First-principles data

Q: What does DFT-HSE06 give for KAs₂ (No. 12)?
A: The calculated VBM–CBM gap is 1.1 eV.

Task: estimate the DFT-r2SCAN result for Fe₂AuO (No. 46).
Answer: 3d orbital population per Fe atom (occupied states) 6.4, occupied Fe 3d band centre relative to E_F -3.49 eV, 5d orbital population per Au atom (occupied states) 9.7, occupied Au 5d band centre relative to E_F -4.66 eV, 2p orbital population per O atom (occupied states) 5.1 and occupied O 2p band centre relative to E_F -6.33 eV